DFT results

formula & symmetry & method & result \\
\hline
cobalt(II) tantalate & P321, No. 150 & r²SCAN+U & asymptotic Curie temperature -3.9 K \\
F$_4$MgPb & Cmc2$_1$, No. 36 & r2SCAN meta-GGA & volume 14 Å³ per atom \\
Sc2CoRh & Fm-3m & r2SCAN meta-GGA & calculated bandgap 0.0 eV \\
PSe$_2$Sn$_6$Te$_3$ & C2/m, No. 12 & r²SCAN+rVV10 & ΔE$_f$ -0.3 eV/atom \\
La$_2$Se$_4$Zn & Fd-3m, No. 227 & r²SCAN+rVV10 shifted to the HSE06 gap & refractive index extrapolated to infinite wavelength 2.58; high-frequency dielectric constant ε$_∞$ 6.66; index of refraction at 589 nm 2.95; direct optical absorption onset E$_{onset}$ at 1 μm⁻¹ 2.04 eV; calculated onset energy in excess of the band gap E$_g$ 1.05 eV; direct optical absorption onset E$_{onset}$ at 10 μm⁻¹ 2.78 eV \\
FeRh$_2$Sn & Fm-3m, No. 225 & r2SCAN meta-GGA & wavelength of the reflectance dip 520 nm; reflectance at the dip minimum 51 % \\
NaZn2(HPO4)(PO4) & P-1 & r2SCAN meta-GGA & ΔE$_f$ -2.1 eV/atom \\
GeRh$_4$VZn$_2$ & P4/mmm, No. 123 & r2SCAN meta-GGA & mean V spin moment together with the spin it induces in its surroundings 1.36 μB \\
C$_4$SiV$_6$ & Cmcm, No. 63 & r2SCAN meta-GGA & shortest V–C distance 1.95 angstrom; shortest V–Si distance 2.41 angstrom \\
Ba$_3$La$_2$Nb$_2$O$_{15}$Ti$_2$ & P-3m1, No. 164 & r2SCAN meta-GGA & mean net atomic charge of Ba from Bader analysis 1.60 e; mean net atomic charge of La from Bader analysis 2.20 e; mean net atomic charge of Ti from Bader analysis 2.34 e; mean net atomic charge of Nb from Bader analysis 2.79 e; mean net atomic charge of O from Bader analysis -1.30 e \\
Ga$_6$MgRu$_5$ & Immm, No. 71 & r2SCAN meta-GGA & electronic density of states at the Fermi level N(E$_F$) 0.21 per eV per atom \\
Ag$_3$Co(NH$_3$)$_2$(CN)$_6$ & C2/c, No. 15 & HSE06 hybrid DFT & calculated smallest direct band-gap energy E$_g$,dir 4.77 eV; calculated SOC-corrected band gap 4.67 eV \\
Cs4AtBr3 & Cmmm & r²SCAN+rVV10 & V$_{zz}$ at the At nucleus 2.38 ×10²¹ V/m²; η$_Q$(At) 0.77 \\
AlAuY$_2$ & Amm2, No. 38 & r2SCAN meta-GGA & N(E$_F$) including spin-orbit coupling 0.70 per eV per atom \\
AlIrZn$_2$ & I4/mmm, No. 139 & r2SCAN meta-GGA & optical reflectivity R at 450 nm 45 %; optical reflectivity R at 550 nm 42 %; optical reflectivity R at 633 nm 42 %; optical reflectivity R at 650 nm 42 % \\
B$_3$Ba$_5$CNO$_9$ & C222$_1$, No. 20 & r2SCAN meta-GGA & m$_e$*[001] 5.5 m₀ \\
Ge$_4$La$_3$Rh$_2$ & C2/m, No. 12 & r2SCAN meta-GGA & La-5d N(E$_F$) per eV per La atom 0.64; La-4f N(E$_F$) per eV per La atom 0.075; Rh-4d N(E$_F$) per eV per Rh atom 0.36; Ge-4s N(E$_F$) per eV per Ge atom 0.023; Ge-4p N(E$_F$) per eV per Ge atom 0.22 \\
SrRhPdP₂ & I-4m2 & r2SCAN meta-GGA & V$_{zz}$ at the Sr nucleus -1.13 ×10²¹ V/m²; η$_Q$(Sr) 0.00; Sr NQCC (absolute value) 8.36 MHz; Sr NQR frequency ν$_{NQR}$ (highest line) 1.39 MHz; V$_{zz}$ at the Rh nucleus -1.70 ×10²¹ V/m²; η$_Q$(Rh) 0.00 \\
Au$_2$Nb$_3$Ta$_4$ & C2/m, No. 12 & r2SCAN meta-GGA & single-crystal elastic constant C46 2.7 GPa \\
AuCuS$_3$Se & P2$_1$/m, No. 11 & r2SCAN meta-GGA & single-crystal elastic constant C44 28.9 GPa; single-crystal elastic constant C55 27.4 GPa; single-crystal elastic constant C66 24.3 GPa; single-crystal elastic constant C15 1.7 GPa; single-crystal elastic constant C25 6.9 GPa; single-crystal elastic constant C35 16.1 GPa \\
NiPt$_3$Sc$_2$ & Cmmm, No. 65 & r2SCAN meta-GGA & unscreened plasma frequency 4.20 eV; root mean square (RMS) electron velocity on the Fermi surface 5.51 ×10⁵ m/s; λ × ρ$_0$ 16.7 ×10⁻¹⁶ Ω m²; minimum plasma frequency 3.62 eV; ω$_p$,max 4.55 eV; ρλ product along the best axis 14.7 ×10⁻¹⁶ Ω m² \\
Cu$_3$PtSc$_4$ & R-3m, No. 166 & r2SCAN meta-GGA & maximum ρλ over the transport axes 12.4 ×10⁻¹⁶ Ω m² \\
Se$_7$Sn$_5$ & C2/m, No. 12 & r²SCAN+rVV10 & shear modulus G 18.4 GPa; elastic modulus 47.1 GPa; Poisson's ratio (μ) 0.28; density 5.94 g/cc; hydrostatic bulk modulus 32.9 GPa; universal anisotropy index A^U 0.76 \\
Fr3YS3 & C2/m & r²SCAN+rVV10 & mean net atomic charge of Fr from Bader analysis 0.79 e; mean net atomic charge of Y from Bader analysis 1.91 e; mean net atomic charge of S from Bader analysis -1.43 e \\